Task: estimate the hybrid DFT (HSE06) result for LaCuTe (space group P4/nmm) (on the lattice of LaAuTe).
Answer: calculated VBM–CBM gap 0.00 eV

Q: What does DD-r2SCANH give for CdZn2SSe2 (space group I-4m2)?
A: The calculated VBM–CBM gap is 2.37 eV.

Task: estimate the PBEsol+U result for Sr2CdO3 (space group I4/mmm).
Answer: calculated VBM–CBM gap 1.45 eV

Q: What does vdW-DF-cx give for NbF4 (space group I4/mmm) (+2% uniaxial strain along [100])?
A: The average volume per atom is 13.8 Å³ per atom.